Within hybrid DFT (HSE06), CaZn2Se3 (space group P3m1) is found to have a computed smallest direct gap of 2.389 eV.